## rhombohedral silver oxide (Ag₂O) (space group R3̄m), +3.6% biaxial strain parallel to (0001)
PET-MAD-S 1.6 (machine-learned potential) results
strain energy per atom: 8.876 meV/atom
half-trace of the in-plane stress tensor (compression negative): 2.554 GPa

## triclinic Pt₆Cu₈SnPb (space group P1̄), -1.5% biaxial strain parallel to (001)
PET-OMat-S (machine-learned potential) results
strain energy per atom: 4.363 meV/atom
half-trace of the in-plane stress tensor (compression negative): -3.181 GPa

## tetradymite-type Sb2SeTe2 (space group R-3m), -3% biaxial strain in the (11-20) plane, other dimensions held
SCAN+rVV10 results
strain energy per atom: 15.55 meV/atom
half-trace of the in-plane stress tensor (compression negative): -2.903 GPa

## Sc8BiSbTe6 (space group Fmm2), +2% uniaxial strain along [010], other dimensions held
SevenNet-0 (machine-learned potential) results
strain energy per atom: 3.535 meV/atom
applied uniaxial stress (σ > 0 for tension): 2.134 GPa

## orthorhombic Ca₃Mg (space group Cmcm), uniaxially strained by +0.75% along [001]
r²SCAN results
remark: doubtful
strain energy per atom: 0.234 meV/atom

## orthorhombic MnFe₁₄Co (space group Cmmm), uniaxial ε_[100] = +1%, ε⊥ = 0
MEAM (force field) results
strain energy per atom: 0.856 meV/atom
applied uniaxial stress (σ > 0 for tension): 2.301 GPa

## orthorhombic In₃Ga₅Sb₅As₃ (space group Pmm2), biaxially strained by +1.5% in the (100) plane, cell otherwise fixed
PET-MAD-S 1.6 (machine-learned potential) results
strain energy per atom: 4.752 meV/atom
half-trace of the in-plane stress tensor (compression negative): 1.723 GPa

## cubic Sc₅AgS₈ (space group F4̄3m), +0.5% biaxial strain parallel to (111)
GGA-PBEsol results
strain energy per atom: 0.322 meV/atom
half-trace of the in-plane stress tensor (compression negative): 0.550 GPa

## trigonal Pt₉LiAg₂ (space group P3̄m1), -1.6% biaxial strain parallel to (0001)
SevenNet-0 (machine-learned potential) results
strain energy per atom: 6.636 meV/atom
half-trace of the in-plane stress tensor (compression negative): -4.470 GPa

## GaAl3N2As2 (space group Cm), -1.5% biaxial strain in the (010) plane
r²SCAN results
strain energy per atom: 4.638 meV/atom
half-trace of the in-plane stress tensor (compression negative): -3.107 GPa

## SC16 gallium arsenide, uniaxial ε_[111] = -4.5%, ε⊥ = 0
r²SCAN results
strain energy per atom: 19.41 meV/atom
applied uniaxial stress (σ > 0 for tension): -6.844 GPa

## tetragonal Y₂Ni₄AlSi₃ (space group P4̄m2), +1.6% biaxial strain parallel to (001)
PET-OMat-S (machine-learned potential) results
strain energy per atom: 3.437 meV/atom
half-trace of the in-plane stress tensor (compression negative): 2.208 GPa

## orthorhombic HfSn₃O₈ (space group Cmmm), -0.75% biaxial strain parallel to (100)
MACE-MPA-0+D3(BJ) (machine-learned potential) results
strain energy per atom: 2.048 meV/atom
half-trace of the in-plane stress tensor (compression negative): -3.587 GPa

## tetragonal V₃Pd₂Pt (space group P4/mmm), uniaxially strained by +0.8% along [110]
mBEEF results
remark: doubtful: the reference from which the result counts may be unsound
strain energy per atom: -2.471 meV/atom
applied uniaxial stress (σ > 0 for tension): 1.080 GPa

## CO2 (space group Pa-3), +3% uniaxial strain along [110], other dimensions held
r2SCAN+D3(BJ) results
strain energy per atom: 0.181 meV/atom
applied uniaxial stress (σ > 0 for tension): 0.552 GPa

## monoclinic cuprous ferrite (CuFeO₂) (space group C2/m), biaxially strained by +2.4% in the (001) plane, cell otherwise fixed
GGA-PBEsol results
remark: doubtful
strain energy per atom: 6.834 meV/atom

## monoclinic C₆H₄Br₂O₂S (space group Pc), -2% biaxial strain parallel to (001)
rVV10 results
strain energy per atom: 0.866 meV/atom
half-trace of the in-plane stress tensor (compression negative): -0.555 GPa

## cotunnite-type cadmium fluoride, +3% biaxial strain parallel to (010)
r²SCAN results
strain energy per atom: 9.426 meV/atom
half-trace of the in-plane stress tensor (compression negative): 4.412 GPa

## alpha-sodium monouranate, shear strain of +3% between the [100] and [010] directions
PET-OMat-S (machine-learned potential) results
strain energy per atom: 1.058 meV/atom
shear stress σs: 0.781 GPa

## tetragonal Sc₂Pd₂Pb (space group P4/mbm), -1.5% biaxial strain parallel to (110)
HSE results
strain energy per atom: 4.211 meV/atom
half-trace of the in-plane stress tensor (compression negative): -2.464 GPa

## Sb2Se2Te (space group R3m), +3.6% shear strain between [11-20] and [0001]
PBEsol+D3(BJ) results
strain energy per atom: 5.456 meV/atom
shear stress σs: 1.742 GPa

## monoclinic Co₂Ag₃Al₂ (space group C2/m), -1.6% biaxial strain parallel to (001)
MACE-MPA-0 (machine-learned potential) results
strain energy per atom: 1.956 meV/atom
half-trace of the in-plane stress tensor (compression negative): -1.325 GPa

## monoclinic AgZnGaSe₃ (space group Cm), uniaxially strained by +1% along [010]
GGA-PBEsol results
strain energy per atom: 0.423 meV/atom
applied uniaxial stress (σ > 0 for tension): 0.571 GPa
D(E) averaged from about 0.2 eV below to about 0.2 eV above EF: 0.036 states/eV per atom

## Fe7InN2 (space group Fm-3m), +1.5% biaxial strain in the (001) plane
PET-OMat-S (machine-learned potential) results
strain energy per atom: 4.572 meV/atom
half-trace of the in-plane stress tensor (compression negative): 4.122 GPa

## In2Al2BP5 (space group Cm), +2.4% biaxial strain in the (010) plane
GFN1-xTB (tight binding) results
strain energy per atom: 10.54 meV/atom
half-trace of the in-plane stress tensor (compression negative): 3.303 GPa

## monoclinic HfZrMo₄O₁₆ (space group Pm), biaxially strained by +1.6% in the (001) plane, cell otherwise fixed
r²SCAN results
strain energy per atom: 3.328 meV/atom
half-trace of the in-plane stress tensor (compression negative): 2.008 GPa

## orthorhombic Ca₃YNP₂ (space group Immm), uniaxially strained by -0.75% along [001]
PET-OMat-S+D3(BJ) (machine-learned potential) results
strain energy per atom: 0.552 meV/atom
applied uniaxial stress (σ > 0 for tension): -1.076 GPa

## trigonal MgHg₅S₂Te₄ (space group P3m1), biaxially strained by +2.4% in the (0001) plane, cell otherwise fixed
GGA-PBEsol results
strain energy per atom: 10.29 meV/atom
half-trace of the in-plane stress tensor (compression negative): 2.170 GPa

## Nb2Mo5W5 (space group P2/c), +0.5% biaxial strain in the (001) plane
CHGNet 0.3.0 (machine-learned potential) results
strain energy per atom: 0.498 meV/atom
half-trace of the in-plane stress tensor (compression negative): 1.035 GPa

## Ba3Au2Zn2P4 (space group P-3m1), -3% biaxial strain in the (0001) plane, other dimensions held
GGA-PBEsol results
remark: doubtful
strain energy per atom: 23.92 meV/atom

## orthorhombic Ba₂HfZrF₁₂ (space group C222), biaxially strained by +1.5% in the (100) plane, cell otherwise fixed
GGA-PBEsol results
remark: doubtful: two programs disagree under PBEsol
strain energy per atom: 2.942 meV/atom

## Ba2CrNbO6 (space group Fm-3m), +0.8% uniaxial strain along [111]
PET-OMat-S (machine-learned potential) results
remark: not the ground state
strain energy per atom: 0.653 meV/atom
applied uniaxial stress (σ > 0 for tension): 1.905 GPa